DFT results

crystal, space group, system, method, metastable charge-state transition level (3+/2+) referenced to the VBM [eV], metastable charge-state transition level (3+/2+) under the CBM [eV], metastable charge-state transition level (2+/+) referenced to the VBM [eV], metastable charge-state transition level (2+/+) under the CBM [eV], metastable charge-state transition level (+/0) referenced to the VBM [eV], metastable charge-state transition level (+/0) under the CBM [eV]
monoclinic GaInO4Zn, #10, "N–Li complex (N_O–Li_Zn), ordered alloy phase", DFT-HSE06, 1.58, 1.40, 0.95, 2.03, 1.57, 1.42